DFT results

In3AlGa2P3As3 in No. 8 | RPBE (remark: doubtful: it includes the strain energy of another functional's geometry) | E_mix (ref. InAlPAs and InGaPAs, both R3m): 1.857 meV atom⁻¹